Simulation summary

Q: What does r2SCAN+rVV10 give for the reaction O-H* + O-Ta(NMe2)4* → (O)2Ta(NMe2)3* + HNMe2 (later ligand exchange; following O-H* + Ta(NMe2)5 → O-Ta(NMe2)4* + HNMe2; the grafted Ta is bonded to one O of the surface) on 2×1-reconstructed silicon (100) surface with each dimer capped by one OH and one H, every OH at the same end along the row (1.18 nm² cell) (remark: this method missed its lab check on barriers; may be largely strain)?
A: The activation barrier is 0.40 eV, the reverse barrier (from the adsorbed products) is 0.92 eV and the overall barrier (largest rise from any state to a later one, desorption included) is 0.56 eV.

Q: What does ωB97M-V//r2SCAN+rVV10 give for the ligand transfer F* + Hacac → acac* + HF, which hands acac to a top Al atom (originally bonded to 3 N and 3 F) on AlN(0001), with three F for every four top Al atoms (1.33 nm² cell) (remark: r2SCAN+rVV10 missed its lab check on barriers; a bond has opened before the start, over an unknown barrier; the barrier may be largely the molecule's release from another site; the polar slab has an unscreened field)?
A: The activation barrier (from the adsorbed state) is 0.51 eV, the transition-state energy (relative to the separated reactants) is -3.23 eV and the reverse barrier (from the adsorbed products) is 0.37 eV.

Q: What does rev-vdW-DF2//r2SCAN+rVV10 give for the reaction AlCl3 → AlCl2* + Cl* (dissociative adsorption) on unpassivated W(110) surface (1.13 nm² cell) (remark: r2SCAN+rVV10 missed its lab check on barriers)?
A: The activation barrier (from the adsorbed state) is 0.01 eV, the transition-state energy (relative to the separated reactants) is -2.41 eV and the reverse barrier is 0.21 eV.

Task: estimate the r2SCAN+rVV10 result for the reaction Si-O + H2 → Si-H + H-O of one molecule with one Si-O bond in Si4O5N2 in the amorphous state (at the bond with the lowest transition state found) (remark: barely checked against measurements; a learned potential made the glass; probably about 0.2 eV too low, to judge by coupled cluster on molecules).
Answer: activation barrier (from the molecule's lowest state beside the bond) 0.82 eV

Task: estimate the HSE06-D3(BJ)//r2SCAN+rVV10 with a CCSD(T) cluster correction result for the reaction O-H* + O-BF2* → (O)2BF* + HF (later ligand exchange; following O-H* + BF3 → O-BF2* + HF; the grafted B is bonded to one O and one OH of the surface) on amorphous SiO2 with 4.1 OH per nm² (1.45 nm² cell) (remark: r2SCAN+rVV10 missed its lab check on barriers; one patch of a glass that a learned potential made).
Answer: activation barrier 1.16 eV and reverse barrier (from the adsorbed products) 0.67 eV

Task: estimate the r2SCAN+rVV10 result for the reaction NH3 → NH2* + H* (dissociative adsorption) on single sheet of h-BN (1.35 nm² cell) (remark: this method missed its lab check on barriers).
Answer: activation barrier (from the adsorbed state) 1.80 eV, transition-state energy (relative to the separated reactants) 1.66 eV, reverse barrier 0.09 eV and overall barrier (largest rise from any state to a later one) 1.80 eV

Task: estimate the r2SCAN+rVV10 result for the reaction W-O + H2O → W-OH + H-O of one molecule with one W-O bond in WO3 in the amorphous state (at one 1.94 Å bond picked as typical, with the attacked W bonded to 6 O, and the leaving O to 2 W at an angle of 121° to the bond) (remark: barely checked against measurements; a learned potential made the glass; other bonds change too; its cells are open ones, with large voids; probably about 0.2 eV too low, to judge by coupled cluster on molecules; the search is unsure in glasses with a metal; the highest of 2 saddles; includes the molecule's move from another atom, where it may react more easily; a higher saddle may lie on the way).
Answer: activation barrier (from the molecule's lowest state beside the bond) 1.49 eV

Q: What does r2SCAN+rVV10 give for the reaction NH2* + H* → NH3(g) (recombinative desorption) at two neighbouring top atoms (In-NH2 and In-H) on otherwise H-covered InN(0001) (H on three top atoms in four, 1.30 nm² cell) (remark: this method missed its lab check on barriers; the surface rearranged as it relaxed)?
A: The activation barrier is 1.32 eV.

Q: What does RPBE//r2SCAN+rVV10 give for the reaction Cl* + H* → HCl(g) (recombinative desorption) at two bonded surface atoms (Ga-Cl and N-H) on GaN (11-20) surface, otherwise clean (1.14 nm² cell) (remark: r2SCAN+rVV10 missed its lab check on barriers; other bonds change too; the saddle covers only part of the step)?
A: The activation barrier is 1.82 eV, the reverse barrier (from an intermediate) is 1.82 eV and the overall barrier (largest rise from any state to a later one, desorption included) is 1.82 eV.

Task: estimate the r2SCAN+rVV10 result for the etch step (*N)2(*NH)Si(NH2) + HF(g) + NH3(g) → (*N)2(*NH)SiF + NH3(g) + NH3(g) (HF replacing NH2, with NH3 as the proton's relay) on amorphous Si3N4 slab bearing 4.3 NH2 and 4.3 NH per square nanometer of surface (at the Si that starts bonded to N at 1.71, N at 1.71, N at 1.81 and N at 1.85 Å, whose 1.71 Å bond breaks, 1.16 nm² cell) (remark: this method missed its lab check on barriers; a proton is already shared or passed in the adsorbed state; its edge-sharing tetrahedra may be unusually reactive; one patch of a glass that a learned potential made; one site of one small amorphous model; the surface is metastable, as it has a lower form).
Answer: activation barrier (from the adsorbed state) 1.11 eV

Q: What does ωB97M-V//r2SCAN+rVV10 give for the reaction H* + H* → H2(g) (recombinative desorption) at two bonded surface atoms (Ga-H and Sb-H) on GaAs (110) surface, otherwise clean (1.35 nm² cell) (remark: r2SCAN+rVV10 missed its lab check on barriers)?
A: The activation barrier is 1.34 eV and the reverse barrier (from the adsorbed products) is 1.48 eV.

Q: What does r2SCAN+rVV10 give for the etch step (*Ge)(*GeH)2Ge• + BCl3(g) → (*Ge)(*GeH)2GeCl + BCl2(g) (the dangling bond taking Cl from BCl3) on H-terminated Ge(110) (one H per surface Ge atom) (1.36 nm² cell) (remark: this method missed its lab check on barriers; semilocal DFT tends to lower or remove radicals' barriers)?
A: The activation barrier (from the adsorbed state) is 1.27 eV, the transition-state energy (relative to the separated reactants) is 0.95 eV and the overall barrier (largest rise from any state to a later one, desorption included) is 1.54 eV.

Task: estimate the PBE0-D3(BJ) on r2SCAN+rVV10 geometries result for the reaction Si-O + H2 → Si-H + H-O of one molecule with one Si-O bond in Hf2Si2O5N2 in the amorphous state (at one 1.61 Å bond picked for a low transition state, with the attacked Si bonded to 3 O and 1 N, and the leaving O to 1 Si and 1 Hf at an angle of 97° to the bond) (remark: barely checked against measurements; a learned potential made the glass; other bonds change too; probably about 0.2 eV too low, to judge by coupled cluster on molecules; the search is unsure in glasses with a metal; includes the molecule's move from another atom, where it may react more easily; the attacked bond doesn't fully break; a higher saddle may lie on the way).
Answer: activation barrier (from the molecule's lowest state beside the bond) 0.82 eV

Task: estimate the rev-vdW-DF2//r2SCAN+rVV10 result for the ligand transfer Cl* + Hhfac → hfac* + HCl, which hands hfac to the added Co atom (originally bonded to 4 Cl) on CoCl2(10-14) surface with one added formula unit of CoCl2 (1.49 nm² cell) (remark: r2SCAN+rVV10 missed its lab check on barriers; a higher saddle may lie on the way).
Answer: activation barrier (from the adsorbed state) 0.66 eV, transition-state energy (relative to the separated reactants) -0.21 eV, reverse barrier (from the adsorbed products) 0.45 eV and overall barrier (largest rise from any state to a later one, desorption included) 0.66 eV

Task: estimate the HSE06-D3(BJ)//r2SCAN+rVV10 result for the ligand transfer F* + MoO2Cl2 → Cl* + MoO2FCl, which hands Cl to a top La atom (originally bonded to 9 F) on LaF3 (0001) surface (1.33 nm² cell) (remark: r2SCAN+rVV10 missed its lab check on barriers; a higher saddle may lie on the way; a lower path may exist).
Answer: activation barrier (from the adsorbed state) 0.20 eV and transition-state energy (relative to the separated reactants) -1.25 eV

Task: estimate the RPBE//r2SCAN+rVV10 result for the etch step (*Ge)(*Si)(*SiF)GeF + HF(g) → (*Ge)(*SiF)GeF2 + *SiH (HF breaking the Ge-Si back bond) on Si0.5Ge0.5(100)-2×1 with one F saturating the dangling bond of each dimer atom (at the Ge that starts bonded to F at 1.75, Si at 2.40, Si at 2.47 and Ge at 2.44 Å, whose 2.40 Å bond breaks, 1.22 nm² cell) (remark: r2SCAN+rVV10 missed its lab check on barriers; one random arrangement of the alloy).
Answer: activation barrier (from the adsorbed state) 1.76 eV, transition-state energy (relative to the separated reactants) 1.63 eV and reverse barrier 1.23 eV

Task: estimate the HSE06-D3(BJ)//r2SCAN+rVV10 result for the ligand transfer F* + BCl3 → Cl* + BFCl2, which hands Cl to a top Zn atom (originally bonded to 4 F and 1 O; already with 1 Cl in place of as many F) on (10-10) surface of fluorinated wurtzite-type ZnO, 11.9 F atoms/nm² (1.34 nm² cell) (remark: r2SCAN+rVV10 missed its lab check on barriers; a barrierless path may exist; the saddle covers only part of the step; the surface is metastable, as it has a lower form).
Answer: activation barrier (from the start of the path) 0.09 eV, transition-state energy (relative to the separated reactants) -0.41 eV and reverse barrier (from the adsorbed products) 1.06 eV

Task: estimate the r2SCAN+rVV10 result for the etch step HCl(g) → Cl (on 1 Ga) + H (on 1 O) (HCl splitting its H-Cl bond, starting over Ga and O) on fluorinated β-Ga2O3(010) (2.9 nm⁻² terminal F, 8.7 nm⁻² bridging F) (1.37 nm² cell) (remark: not checked against measurements; the surface is metastable, as it has a lower form).
Answer: activation barrier (from the adsorbed state) 0.48 eV, transition-state energy (relative to the separated reactants) -0.27 eV and reverse barrier 0.48 eV

Task: estimate the RPBE//r2SCAN+rVV10 result for the reaction O-H* + TiI4 → O-TiI3* + HI (first ligand exchange) on hydroxylated m-HfO2(-111) (2.3 terminal OH nm⁻², 2.3 bridging OH nm⁻²) (1.31 nm² cell) (remark: r2SCAN+rVV10 missed its lab check on barriers; a lower path may exist).
Answer: activation barrier (from an intermediate) 0.97 eV, transition-state energy (relative to the separated reactants) 1.00 eV, reverse barrier (from an intermediate) 0.95 eV and overall barrier (largest rise from any state to a later one, desorption included) 1.00 eV

Task: estimate the rev-vdW-DF2 on r2SCAN+rVV10 geometries result for the reaction Te-O + H2O → Te-OH + H-O of one molecule with one Te-O bond in amorphous TeO2 (at one 2.13 Å bond picked as typical, with the attacked Te bonded to 4 O, and the leaving O to 2 Te at an angle of 132° to the bond) (remark: barely checked against measurements; a learned potential made the glass; other bonds change too; probably about 0.2 eV too low, to judge by coupled cluster on molecules).
Answer: activation barrier (from the molecule's lowest state beside the bond) 1.33 eV

Task: estimate the ωB97M-V//r2SCAN+rVV10 result for the reaction CH3* + H* → CH4(g) (recombinative desorption) at two top atoms that face each other across a trough (In-CH3 and P-H) on InP (110) surface, otherwise clean (1.47 nm² cell) (remark: r2SCAN+rVV10 missed its lab check on barriers).
Answer: activation barrier 1.41 eV and reverse barrier (from the adsorbed products) 2.09 eV

Q: What does PBE0-D3(BJ) on r2SCAN+rVV10 geometries give for the reaction Si-O + H2O → Si-OH + H-O of one molecule with one Si-O bond in amorphous TiSi2O6 (at one 1.66 Å bond picked for a low transition state, with the attacked Si bonded to 4 O, and the leaving O to 1 Si and 1 Ti at an angle of 142° to the bond) (remark: barely checked against measurements; a learned potential made the glass; other bonds change too; probably about 0.2 eV too low, to judge by coupled cluster on molecules; the search is unsure in glasses with a metal)?
A: The activation barrier (from the molecule's lowest state beside the bond) is 0.45 eV.

Task: estimate the HSE06-D3(BJ)//r2SCAN+rVV10 result for the reaction Ga(CH3)2* → GaCH3* + CH3* (decomposition of an adsorbed fragment; the group's CH3 moves to a surface Ga atom that is three or more bonds from its site, and its Ga atom bonds to a surface Sb atom that is two bonds from its site) at two bonded surface atoms (Ga-CH3 and Sb-Ga(CH3)2) on GaSb (110) surface, otherwise clean (1.58 nm² cell) (remark: r2SCAN+rVV10 missed its lab check on barriers; a lower path may exist).
Answer: activation barrier (from the start of the path) 1.00 eV and reverse barrier 0.32 eV

Q: What does r2SCAN+rVV10 give for the reaction H* + H* → H2(g) (recombinative desorption) at facing atoms of two dimer rows (Ge-H and Sn-H) on Ge(001) 2×1 surface without co-adsorbates (2.56 nm² cell) (remark: this method missed its lab check on barriers)?
A: The activation barrier is 1.50 eV and the reverse barrier (from the adsorbed products) is 1.02 eV.

Task: estimate the r2SCAN+rVV10 result for the reaction Si2Cl6 → SiCl3* + SiCl3* (dissociative adsorption; SiCl3 = trichlorosilyl) on InGaZnO4 (amorphous, bare surface) (1.16 nm² cell) (remark: this method missed its lab check on barriers; a barrierless path may exist; one patch of a glass that a learned potential made).
Answer: activation barrier (from the adsorbed state) 0.12 eV, transition-state energy (relative to the separated reactants) -1.03 eV, reverse barrier 1.83 eV and overall barrier (largest rise from any state to a later one) 0.12 eV

Q: What does rev-vdW-DF2//r2SCAN+rVV10 give for the reaction Cl* + H* → HCl(g) (recombinative desorption) at two bonded surface atoms (Ga-Cl and P-H) on (110) surface of GaP, otherwise clean (1.25 nm² cell) (remark: r2SCAN+rVV10 missed its lab check on barriers)?
A: The activation barrier is 1.39 eV, the reverse barrier (from the adsorbed products) is 0.26 eV and the overall barrier (largest rise from any state to a later one, desorption included) is 1.44 eV.

Task: estimate the rev-vdW-DF2//r2SCAN+rVV10 result for the etch step *Ru + *F → RuF(g) (the Ru is an adatom, and takes F from the terrace) on Ru(10-10) with 1.1 F per nm² on its terrace (0.92 nm² cell) (remark: not checked against measurements; its electronic state is in doubt; r2SCAN+rVV10's magnetism here may be an artefact; the saddle may be that of another motion).
Answer: activation barrier 0.18 eV and reverse barrier (from the adsorbed products) 0.04 eV

Task: estimate the r2SCAN+rVV10 result for the reaction H* + H* → H2(g) (recombinative desorption) at two bonded surface atoms (Ga-H and As-H) on biaxially strained GaAs(110) (−3.0% in plane, otherwise clean) (1.27 nm² cell) (remark: this method missed its lab check on barriers; a higher saddle may lie on the way).
Answer: activation barrier 1.33 eV and reverse barrier (from the adsorbed products) 1.28 eV

Q: What does rev-vdW-DF2 on r2SCAN+rVV10 geometries give for the reaction Si-O + H2S → Si-SH + H-O of one molecule with one Si-O bond in La2Si2O7 in the amorphous state (at one typical bond) (remark: barely checked against measurements; a learned potential made the glass; probably about 0.2 eV too low, to judge by coupled cluster on molecules; the search is unsure in glasses with a metal; many such bonds gave no path; a higher saddle may lie on the way; includes the molecule's move from another atom, where it may react more easily)?
A: The activation barrier (from the molecule's lowest state beside the bond) is 0.85 eV.

Task: estimate the RPBE//r2SCAN+rVV10 result for the ligand transfer F* + BCl3 → Cl* + BFCl2, which hands Cl to a top Hf atom (originally bonded to 6 F; already with 1 Cl in place of as many F) on HfF4 (100) surface (1.52 nm² cell) (remark: r2SCAN+rVV10 missed its lab check on barriers; no saddle was found).
Answer: activation barrier (from the adsorbed state) -0.41 eV

Task: estimate the ωB97M-V//r2SCAN+rVV10 with a CCSD(T) cluster correction result for the reaction O-H* + SiH3(NiPr2) → O-SiH3* + HNiPr2 (first ligand exchange) on (0001) face of 4H-SiC with one OH bound to each top Si atom (0.98 nm² cell) (remark: r2SCAN+rVV10 missed its lab check on barriers; a higher saddle may lie on the way; a lower path may exist; on the hexagonally stacked one of this polytype's two terraces).
Answer: activation barrier (from the adsorbed state) 0.68 eV and transition-state energy (relative to the separated reactants) 0.10 eV

Q: What does rev-vdW-DF2//r2SCAN+rVV10 give for the ligand transfer F* + SiHCl(CH3)2 → Cl* + SiHF(CH3)2, which hands Cl to a top Y atom (originally bonded to 3 O and 3 F) on fluorinated bixbyite Y2O3(111), with 3.1 F per nm² (1.94 nm² cell) (remark: r2SCAN+rVV10 missed its lab check on barriers; the reagent may bind far more strongly at the surface's O)?
A: The activation barrier (from the adsorbed state) is 1.01 eV and the overall barrier (largest rise from any state to a later one, desorption included) is 1.01 eV.